Calculated properties

compound, symmetry, functional, remark, "E_mix (ref. NaTaO3 and LiTaO3, both P4/mbm) [meV/atom]"
ordered Na0.5Li0.5TaO3, Cmmm, MACE-MPA-0 (machine-learned potential), doubtful: the cell and its end members may not have kept one structure, 4.581